First-principles data

Crystal	Symmetry	System	Method	Remark	Result
Ba2ZrNbO6	P4/mmm	-	revPBE	-	density of states within about 0.2 eV of the Fermi energy 0.240 states/eV per atom
TiNiGe2Si2	C2	-	DFT (PBE)	doubtful: it includes the strain energy of another functional's geometry	formation energy from the elements -0.1 eV atom⁻¹
ordered Sr₀.₅Ca₀.₅RuO₃	I4̄2m	-	DFT (PBE)	-	total magnetic moment per atom 0.4 μB per atom
Ba₂SnTiO₆	Amm2	(001) plane strained biaxially by +1%, remaining dimensions unchanged	rigid-ion Morse (force field)	doubtful	E_strain 3.153 meV atom⁻¹; ⟨σ_∥⟩ (tension positive) 3.653 GPa